DFT results

1. amorphous In-Zn-O with In:Zn = 1:2, Zn atom (bonded to 4 O; 3.86 Å from the defect) at an O vacancy (charge 0; the missing O was bonded to 3 Zn; nearest metals Zn at 1.5 Å, Zn at 1.7 Å, Zn at 1.7 Å, Zn at 2.9 Å and Zn at 3.2 Å): r2SCAN meta-GGA (remark: not checked against measurements; a learned potential made the glass; with the core hole its sign may differ) initial-state zinc 1s core-electron binding energy minus its mean value in the film without defects 0.01 eV, Zn 1s binding energy shift in the initial-state approximation, relative to the same atom without the defect -0.02 eV
2. Pd₂Al₃ (P3̄m1), freestanding 0.52 nm thick membrane with (0001) surface orientation, made, 5 atomic layers, both faces Al-terminated and cut 1.02 Å above the next Pd layer: PBEsol on rescaled r2SCAN geometries density of states at the Fermi level 0.273 states/(eV atom)